Mg₇CdO₈ in Cmmm, no. 65
functional: DFT-PBEsol
cell volume per atom: 10 Å³/atom

Ta₃Nb₅Pt₂ in Amm2, no. 38, under +3.6% shear between [010] and [100]
functional: PET-MAD-S 1.6 (machine-learned potential)
strain energy per atom: 5.463 meV atom⁻¹
shear stress τ: 2.829 GPa